First-principles data

Q: What does r2SCAN give for ScTi$_2$Sb in Cmcm, #63?
A: The Bader partial charge averaged over Sc sites is 1.43 e, the Bader partial charge averaged over Ti sites is 0.31 e and the Bader partial charge averaged over Sb sites is -2.06 e.

Task: estimate the r2SCAN result for LaRuC2 in Amm2.
Answer: Bader partial charge averaged over La sites 1.70 e, Bader partial charge averaged over Ru sites 0.00 e and Bader partial charge averaged over C sites -0.85 e